[OFR2] AlNi4Ca2Si3 in C222, no. 21, Ge-for-Si substitution (GeSi) (4-fold site), 1-in-9 replacement: average DOS within approximately ±0.4 eV of the Fermi level = 0.621 states/eV per atom
[MGGAC] Mo3Ti2 in R-3m, no. 166, Nb-for-Mo substitution (NbMo) (8-fold site), 1-in-21 replacement: average DOS within approximately ±0.4 eV of the Fermi level = 1.002 states/eV per atom
[HSE06] SnZr2 in I4/mcm, no. 140: average DOS within approximately ±0.4 eV of the Fermi level = 0.372 states/eV per atom
[HSE06] V2Nb2C3 in R3m, no. 160, Ta-for-Nb substitution (Ta_Nb) (6-fold site), 1-in-8 replacement: average DOS within approximately ±0.4 eV of the Fermi level = 0.367 states/eV per atom
[AM05] BaPd6Ge4 in P-6m2, In substituting for Ge (9-fold site), 1 in 12: average DOS within approximately ±0.4 eV of the Fermi level = 0.424 states/eV per atom
[HSEsol] NiTi2 in Fd-3m, no. 227, Lu-for-Ti substitution (LuTi) (14-fold site), 1-in-16 replacement: average DOS within approximately ±0.4 eV of the Fermi level = 0.662 states/eV per atom
[optB88-vdW] Mo2WZrS8 in P3m1, no. 156: average DOS within approximately ±0.4 eV of the Fermi level = 0.142 states/eV per atom
[r2SCAN+rVV10] V2Mo2S5Se3 in Pm, no. 6: average DOS within approximately ±0.4 eV of the Fermi level = 0.498 states/eV per atom
[r2SCAN] ZrNb5Mo10 in I-42m, close pair: average DOS within approximately ±0.4 eV of the Fermi level = 0.612 states/eV per atom, binding energy Eb of the defect pair (negative for attraction) = -0.004 eV
[HSE12s] RhPt4 in R-3m: average DOS within approximately ±0.4 eV of the Fermi level = 1.087 states/eV per atom
[MS-PBEl] Al2CuPtRu2 in P4/mmm, no. 123, Ag-for-Pt substitution (AgPt), 1-in-4 replacement: average DOS within approximately ±0.4 eV of the Fermi level = 0.796 states/eV per atom
[SG4] BiYS in P4/nmm, no. 129 (remark: doubtful): average DOS within approximately ±0.4 eV of the Fermi level = 0.152 states/eV per atom